Calculated properties

Compound  Case  Theory  Remark  Et − Ev (+1/0), ZnO [eV]
O vacancy in the interfacial region between an amorphous Al2O3 film and the ZnO(11-20) substrate  d = 5.3 Å from interface 1 into a-Al2O3, local coordination 3 × Al  HISS  one site in one model; a metastable level in HSE06; not converged with the cell's size; the same calculation in HSE06 missed its lab check  3.36